Computed values

## As2Sc7Te2 [Imm2]
DFT-r2SCAN results
formation enthalpy: -1.07 eV/atom

## Ta3Nb2Mo [P21/m]
DFT-r2SCAN results
density of states at the Fermi energy: 1.00 per eV per atom